DFT results

formula  case  functional  remark  result
bare AlN(10-10)  C atom (bonded to H and 2 C; one of 5 alike) of intact adsorbed MgCp2, coverage 1.08 per nm²  HSE06 ΔSCF on r2SCAN+rVV10 geometries  not checked against measurements; partly dissociated, with a bond stretched by over 18%  core-level C 1s binding-energy shift (relative to C bonded to H, 2 C and Mg in gaseous MgCp2) -0.46 eV
bare Ru(0001) surface  C atom (bonded to H and 2 C; one of 2 alike) of intact adsorbed MgCp2, adsorbed at a surface density of 0.99 × 10¹⁴ per cm²  r2SCAN ΔSCF on r2SCAN+rVV10 geometries  not checked against measurements; partly dissociated, with a bond stretched by over 18%  core-level C 1s binding-energy shift (relative to C bonded to H, 2 C and Mg in gaseous MgCp2, after adding the adsorbate-free surface's work function) -0.57 eV; initial-state part of the C 1s shift (relative to C bonded to H, 2 C and Mg in gaseous MgCp2, after adding the adsorbate-free surface's work function) 2.11 eV; final-state (screening) part of the C 1s shift (relative to C bonded to H, 2 C and Mg in gaseous MgCp2, after adding the adsorbate-free surface's work function) -2.68 eV
clean Si(100)-p(2×2) surface with asymmetric dimers  C atom (bonded to H and 2 C) of intact adsorbed hexafluoroacetylacetone (enol), adsorbed at a surface density of 0.85 × 10¹⁴ per cm²  HSE06 ΔSCF on r2SCAN+rVV10 geometries  not checked against measurements; less sure, as electrons probably drifted into a level that the hole pulls down  core-level C 1s binding-energy shift (relative to C bonded to H and 2 C in gaseous Hhfac) -2.04 eV
Mo(110)-(2×1) with 0.5 ML of O in threefold hollow sites  C atom (in CH3; bonded to 3 H, and to 2 Mo of the surface) of reacted InMe3 (split into CH3In (on Mo) and 2 × CH3 (on Mo)), adsorbed at a surface density of 0.89 × 10¹⁴ per cm²  PBEsol ΔSCF on r2SCAN+rVV10 geometries  not checked against measurements; other products may be lower  core-level C 1s binding-energy shift (relative to C bonded to 3 H and In in gaseous InMe3, after adding the adsorbate-free surface's work function) -0.74 eV
(010)-oriented β-Ga2O3 with a hydroxylated surface (terminal OH: 5.8 × 10¹⁴ cm⁻², bridging OH: 5.8 × 10¹⁴ cm⁻²)  C atom (in C6H6N; bonded to H and 2 C; one of 5 alike) of the adsorbed product of the step OH* + aniline → NHPh* + H2O, adsorbed at a surface density of 0.73 × 10¹⁴ per cm²  r2SCAN ΔSCF on r2SCAN+rVV10 geometries  not checked against measurements; the product may have lower forms  core-level C 1s binding-energy shift (relative to C bonded to H and 2 C in gaseous aniline, 1.39 and 1.40 Å from its heavy neighbours) -1.17 eV; initial-state part of the C 1s shift (relative to C bonded to H and 2 C in gaseous aniline, 1.39 and 1.40 Å from its heavy neighbours) -0.06 eV; final-state (screening) part of the C 1s shift (relative to C bonded to H and 2 C in gaseous aniline, 1.39 and 1.40 Å from its heavy neighbours) -1.11 eV
hydroxylated (-111) face of monoclinic-phase HfO2 bearing 2.3 terminal and 2.3 bridging OH groups per square nanometer  C atom (bonded to 3 H and N; one of 2 alike) of intact adsorbed SiMe3(NMe2), adsorbed at a surface density of 0.76 × 10¹⁴ per cm²  HSE06 ΔSCF on r2SCAN+rVV10 geometries  not checked against measurements  core-level C 1s binding-energy shift (relative to C bonded to 3 H and N in gaseous SiMe3(NMe2)) -0.65 eV
hydroxylated hexagonal La2O3(0001), with 10.0 OH per nm²  C atom (in C6H16HfN2; bonded to 3 H and N; one of 2 alike) of the adsorbed product of the step O-H* + O-Hf(NEtMe)3* → (O)2Hf(NEtMe)2* + HNEtMe (earlier: Hf(NEtMe)4 binds at O-H and loses NEtMe as HNEtMe), coverage 0.83 per nm²  r2SCAN ΔSCF on r2SCAN+rVV10 geometries  not checked against measurements; one of several forms of this termination; the surface is metastable, as it has a lower form; the product may have lower forms; a little less sure, as it converged slowly  core-level C 1s binding-energy shift (relative to C bonded to 3 H and N in gaseous Hf(NEtMe)4) -1.69 eV; final-state (screening) part of the C 1s shift (relative to C bonded to 3 H and N in gaseous Hf(NEtMe)4) -0.78 eV
bare α-Al2O3(0001)  C atom (bonded to 3 H and C; C-C 1.55 Å; one of 3 alike) of intact adsorbed W(NtBu)2(NMe2)2, coverage 0.73 per nm²  r2SCAN ΔSCF on r2SCAN+rVV10 geometries  not checked against measurements  core-level C 1s binding-energy shift (relative to C bonded to 3 H and C in gaseous W(NtBu)2(NMe2)2) 0.90 eV; initial-state part of the C 1s shift (relative to C bonded to 3 H and C in gaseous W(NtBu)2(NMe2)2) 1.69 eV; final-state (screening) part of the C 1s shift (relative to C bonded to 3 H and C in gaseous W(NtBu)2(NMe2)2) -0.79 eV
hydroxylated bixbyite In2O3(111), with 3.4 bridging OH per nm²  C atom (in C6H18HfN3; bonded to 3 H and N; one of 6 alike) of the adsorbed product of the step O-H* + Hf(NMe2)4 → O-Hf(NMe2)3* + HNMe2, coverage 0.56 per nm²  PBEsol ΔSCF on r2SCAN+rVV10 geometries  not checked against measurements; the product may have lower forms  core-level C 1s binding-energy shift (relative to C bonded to 3 H and N in gaseous Hf(NMe2)4) -1.38 eV
α-cristobalite SiO2(101) with 4.9 Q³ silanols/nm²  C atom (bonded to 3 H and C; 2.3 Å above the adsorbate-free surface's top heavy atom) of intact adsorbed GaEt3, adsorbed at a surface density of 0.61 × 10¹⁴ per cm²  PBEsol ΔSCF on r2SCAN+rVV10 geometries  not checked against measurements  core-level C 1s binding-energy shift (relative to C bonded to 3 H and C in gaseous GaEt3) -0.35 eV
TiN(111) with a complete O monolayer at the would-be N positions and 1/3 ML of H bound to O  C atom (in C3H9Si; bonded to 3 H and Si; one of 3 alike) of the adsorbed product of the step O-H* + SiMe3(NMe2) → O-SiMe3* + HNMe2, adsorbed at a surface density of 1.08 × 10¹⁴ per cm²  RPBE ΔSCF on r2SCAN+rVV10 geometries  not checked against measurements; an idealized termination; the product may have lower forms; the hole is probably overscreened in this small cell  core-level C 1s binding-energy shift (relative to C bonded to 3 H and Si in gaseous SiMe3(NMe2), after adding the adsorbate-free surface's work function) -1.81 eV
bare Ir(111)  C atom (bonded to 3 H and Ga; C-Ga 1.95 Å; one of 2 alike) of intact adsorbed GaMe3, coverage 0.98 per nm²  PBEsol ΔSCF on r2SCAN+rVV10 geometries  not checked against measurements; at best metastable, as a reacted form is lower  core-level C 1s binding-energy shift (relative to C bonded to 3 H and Ga in gaseous GaMe3, after adding the adsorbate-free surface's work function) -0.54 eV
surface-hydroxylated m-ZrO2(-111) (4.5 OH_br/nm²)  C atom (bonded to 3 F and C; one of 2 alike) of intact adsorbed hexafluoroacetylacetone (enol), adsorbed at a surface density of 0.75 × 10¹⁴ per cm²  PBEsol ΔSCF on r2SCAN+rVV10 geometries  not checked against measurements; at best metastable, as a reacted form is lower; a bond of the surface opens  core-level C 1s binding-energy shift (relative to C bonded to 3 F and C in gaseous Hhfac, 1.34, 1.34, 1.34 and 1.52 Å from its heavy neighbours) -2.24 eV
bare amorphous InGaZnO4  C atom (in C2H6N; bonded to 3 H and N; one of 2 alike) of the adsorbed product of the step Ta(NMe2)5 → Ta(NMe2)4* + NMe2*, coverage 0.86 per nm²  HSE06 ΔSCF on r2SCAN+rVV10 geometries  not checked against measurements; one small patch, and a learned potential made the glass; the product may have lower forms  core-level C 1s binding-energy shift (relative to C bonded to 3 H and N in gaseous Ta(NMe2)5) 0.46 eV
clean NiSi(010) surface (indexed in Pnma with b as the shortest axis)  C atom (in C5H5Mg; bonded to H, 2 C and Mg; one of 5 alike) of reacted MgCp2 (split into C5H5Mg (on Ni) and C5H5 (on Ni and Si)), adsorbed at a surface density of 0.89 × 10¹⁴ per cm²  r2SCAN ΔSCF on r2SCAN+rVV10 geometries  not checked against measurements; the thin slab distorts; the surface is metastable, as it has a lower form; other products may be lower; a charge-transfer final state, so the main line may lie higher  core-level C 1s binding-energy shift (relative to C bonded to H, 2 C and Mg in gaseous MgCp2, after adding the adsorbate-free surface's work function) -0.81 eV; final-state (screening) part of the C 1s shift (relative to C bonded to H, 2 C and Mg in gaseous MgCp2, after adding the adsorbate-free surface's work function) -1.50 eV
bare Cu(111) surface  C atom (bonded to 2 H, C and Al; one of 2 alike) of intact adsorbed AlEt3, adsorbed at a surface density of 1.14 × 10¹⁴ per cm²  RPBE ΔSCF on r2SCAN+rVV10 geometries  not checked against measurements  core-level C 1s binding-energy shift (relative to C bonded to 2 H, C and Al in gaseous AlEt3, after adding the adsorbate-free surface's work function) -1.62 eV
bare Co(0001)  C atom (in CO; bonded to O, and to 3 Co of the surface) of the adsorbed product of the step Ru(dmbd)(CO)3 → Ru(dmbd)(CO)2* + CO* (dmbd = 2,3-dimethylbutadiene), coverage 1.19 per nm²  r2SCAN ΔSCF on r2SCAN+rVV10 geometries  not checked against measurements; the product may have lower forms  core-level C 1s binding-energy shift (relative to C bonded to O and Ru in gaseous Ru(dmbd)(CO)3, after adding the adsorbate-free surface's work function) -2.80 eV; initial-state part of the C 1s shift (relative to C bonded to O and Ru in gaseous Ru(dmbd)(CO)3, after adding the adsorbate-free surface's work function) 0.23 eV; final-state (screening) part of the C 1s shift (relative to C bonded to O and Ru in gaseous Ru(dmbd)(CO)3, after adding the adsorbate-free surface's work function) -3.03 eV
bare W(110) surface  C atom (in CH3; bonded to 3 H, and to 3 W of the surface) of reacted SiMe3(NHSiMe3) (split into C5H16NSi2 (on W) and CH3 (on W)), adsorbed at a surface density of 0.88 × 10¹⁴ per cm²  RPBE ΔSCF on r2SCAN+rVV10 geometries  not checked against measurements; other products may be lower  core-level C 1s binding-energy shift (relative to C bonded to 3 H and Si in gaseous SiMe3(NHSiMe3), after adding the adsorbate-free surface's work function) -0.47 eV
NH2/NH-terminated β-Si3N4(0001) with 6.0 NH2 nm⁻² and 6.0 NH nm⁻²  C atom (in C8H10O2Ru; bonded to 3 C and Ru; one of 2 alike) of the adsorbed product of the step Ru(dmbd)(CO)3 → Ru(dmbd)(CO)2* + CO (dmbd = 2,3-dimethylbutadiene), adsorbed at a surface density of 0.67 × 10¹⁴ per cm²  PBEsol ΔSCF on r2SCAN+rVV10 geometries  not checked against measurements; the product may have lower forms  core-level C 1s binding-energy shift (relative to C bonded to 3 C and Ru in gaseous Ru(dmbd)(CO)3) -2.05 eV
bare Rh(111) surface  C atom (bonded to H, C and S, and to Rh of the surface; one of 2 alike) of intact adsorbed thiophene, adsorbed at a surface density of 1.01 × 10¹⁴ per cm²  r2SCAN ΔSCF on r2SCAN+rVV10 geometries  not checked against measurements; at best metastable, as a reacted form is lower  core-level C 1s binding-energy shift (relative to C bonded to H, C and S in gaseous thiophene, after adding the adsorbate-free surface's work function) -0.96 eV; initial-state part of the C 1s shift (relative to C bonded to H, C and S in gaseous thiophene, after adding the adsorbate-free surface's work function) 1.92 eV; final-state (screening) part of the C 1s shift (relative to C bonded to H, C and S in gaseous thiophene, after adding the adsorbate-free surface's work function) -2.88 eV
pristine RuAl(110)  C atom (in C8H12Pt; bonded to 3 H and Pt) of reacted Pt(MeCp)Me3 (split into C8H12Pt (on Al and Ru), CH3 (on Al and Ru) and H (on Ru)), adsorbed at a surface density of 1.00 × 10¹⁴ per cm²  RPBE ΔSCF on r2SCAN+rVV10 geometries  not checked against measurements; other products may be lower  core-level C 1s binding-energy shift (relative to C bonded to 3 H and Pt in gaseous Pt(MeCp)Me3, after adding the adsorbate-free surface's work function) -1.28 eV
pristine NiAl(110)  C atom (bonded to O and Cr, and to Ni of the surface; one of 2 alike) of intact adsorbed Cr(CO)6, adsorbed at a surface density of 1.08 × 10¹⁴ per cm²  RPBE ΔSCF on r2SCAN+rVV10 geometries  not checked against measurements; at best metastable, as a reacted form is lower  core-level C 1s binding-energy shift (relative to C bonded to O and Cr in gaseous Cr(CO)6, after adding the adsorbate-free surface's work function) -3.20 eV
bare CoSi2(111), ending in a Si-Co-Si trilayer  C atom (bonded to O and Co) of intact adsorbed CoCp(CO)2, coverage 0.91 per nm²  RPBE ΔSCF on r2SCAN+rVV10 geometries  not checked against measurements; partly dissociated, with a bond stretched by over 18%  core-level C 1s binding-energy shift (relative to C bonded to O and Co in gaseous CoCp(CO)2, after adding the adsorbate-free surface's work function) -1.13 eV
bare C54-TiSi2(001)  C atom (in C6H7; bonded to H and 2 C, and to Ti of the surface; one of 4 alike) of reacted Pt(MeCp)Me3 (split into C3H9Pt (on Si and Ti) and C6H7 (on Ti)), coverage 0.64 per nm²  r2SCAN ΔSCF on r2SCAN+rVV10 geometries  not checked against measurements; the thin slab distorts; the surface is metastable, as it has a lower form; other products may be lower  core-level C 1s binding-energy shift (relative to C bonded to H, 2 C and Pt in gaseous Pt(MeCp)Me3, 1.41, 1.43 and 2.33 Å from its heavy neighbours, after adding the adsorbate-free surface's work function) -2.09 eV; initial-state part of the C 1s shift (relative to C bonded to H, 2 C and Pt in gaseous Pt(MeCp)Me3, 1.41, 1.43 and 2.33 Å from its heavy neighbours, after adding the adsorbate-free surface's work function) -0.02 eV; final-state (screening) part of the C 1s shift (relative to C bonded to H, 2 C and Pt in gaseous Pt(MeCp)Me3, 1.41, 1.43 and 2.33 Å from its heavy neighbours, after adding the adsorbate-free surface's work function) -2.07 eV